DFT results

La3Fe2Au2 (C2/m) was studied in PET-OMat-S (machine-learned potential), where its G_VRH equals 20.94 GPa, its E_Hill equals 56.80 GPa, its highest Gamma-point phonon wavenumber of the calculated cell equals 305.0 cm^-1, its polycrystalline Poisson's ratio ν (Hill average) equals 0.356, its speed of sound (longitudinal, polycrystalline) equals 3.213 km s⁻¹ and its transverse elastic wave velocity in the polycrystal equals 1.518 km s⁻¹.
Zn5Si (P-62m) was studied in r2SCAN, where its mean atomic volume equals 14.9 A^3/atom.